Calculated properties

orthorhombic OsZnSi (Fdd2), (1 1 3) slab; r2SCAN (remark: may be polar); surface energy σ 1.9 J/m²
monoclinic Ga11AlO18 (Cm), (2 0 -1) slab; r2SCAN+rVV10; surface energy σ 1.4 J/m²
triclinic NiV11O18 (P1), (1 -1 0) slab; r2SCAN; surface energy σ 1.4 J/m²
trigonal Mg6Pd5HfBr36 (P321), (0001) slab; r2SCAN; surface energy σ 0.0 J/m²
orthorhombic K3NbO3(O2) (Pnma), (1 1 1) slab; r2SCAN (remark: perhaps lowered by a distortion); surface energy σ 0.3 J/m²
triclinic Na3SbO (P1), (0 1 2) slab; r2SCAN; surface energy σ 0.3 J/m²
cubic FeTiTe (F-43m), (3 3 1) slab, without spin polarization; r2SCAN (remark: may be polar); surface energy σ 1.8 J/m²
Pt7Ge (Fm-3m), (211) surface; r2SCAN; surface energy σ 1.6 J/m²
LaWCoNiSi2 (P3m1), (10-12) surface, no spin; PBEsol; surface energy σ 1.9 J/m²
Cs2NaCaH5 (I4mm), (110) surface; r2SCAN+rVV10; surface energy σ 0.3 J/m²
monoclinic Na3CuSc2In2S8 (P2/m), (1 0 3) slab; r2SCAN+rVV10; surface energy σ 0.6 J/m²
triclinic ScIn7Ge7O24(CO4) (P1), (-1 1 3) slab; r2SCAN; surface energy σ 1.0 J/m²
CsBa2AgHg2Te2Se2F2 (Cm), (061) surface; r2SCAN+rVV10 (remark: perhaps lowered by a distortion); surface energy σ 0.5 J/m²
orthorhombic K2Pt2V2OS7 (Pmn2_1), (1 1 0) slab; r2SCAN+rVV10; surface energy σ 0.8 J/m²
TiAl2 (Cmmm), (511) surface; r2SCAN; surface energy σ 1.9 J/m²
trigonal In2MoO6 (P321), (11-21) slab; r2SCAN; surface energy σ 0.9 J/m²
tetragonal RuIrGa3 (I4mm), (1 1 0) slab; r2SCAN; surface energy σ 1.2 J/m²
epsilon-NbN (P6_3/mmc), (10-11) slab; r2SCAN; surface energy σ 1.5 J/m²
orthorhombic MgCoGa2 (Pnma), (0 1 1) slab, without spin polarization; r2SCAN; surface energy σ 1.2 J/m²
Cs2CaGeO4 (I-4), (112) surface; r2SCAN; surface energy σ 0.7 J/m²
hexagonal KW3Te3 (P6_3/m), (11-20) slab; r2SCAN+rVV10; surface energy σ 0.3 J/m²
antiperovskite La3AlN (Pm-3m), (2 1 1) slab; r2SCAN; surface energy σ 1.0 J/m²
monoclinic Ba3Nb2O7(O2) (Cm), (0 2 1) slab; r2SCAN; surface energy σ 0.6 J/m²
tetragonal ScZr2Al (P4/mmm), (1 1 1) slab; r2SCAN; surface energy σ 1.6 J/m²
tetragonal Fe4CoAl (P4/mmm), (1 0 3) slab; r2SCAN; surface energy σ 2.3 J/m²
tetragonal Ba4Hf3Nb4O15 (P4/mmm), (1 0 0) slab; r2SCAN; surface energy σ 1.3 J/m²
hexagonal NaSnN (P6_3mc), (10-11) slab; r2SCAN+rVV10 (remark: may be polar); surface energy σ 1.0 J/m²
orthorhombic Ta3Be2Si (Cmcm), (1 3 0) slab; r2SCAN; surface energy σ 3.2 J/m²
orthorhombic TaNi (Pmma), (1 1 1) slab; r2SCAN; surface energy σ 2.5 J/m²
tetragonal Li7TlGa8Te16 (P-4), (1 1 2) slab; r2SCAN; surface energy σ 0.3 J/m²
trigonal Sr3Al3Ge2SbO14 (P321), (11-21) slab; r2SCAN (remark: may be polar); surface energy σ 1.3 J/m²
cubic Re25Ge4 (I-43m), (1 0 0) slab; r2SCAN; surface energy σ 2.3 J/m²